{"formula": "Mn2 Nb1 Ni4 Ta1", "sg": "P4/mmm", "xc": "optB86b-vdW", "density of states within about 0.2 eV of the Fermi level [states/eV per atom]": 0.766, "spin polarisation near the Fermi level [%]": -36.89, "largest spin moment on one atom [μB]": 2.255}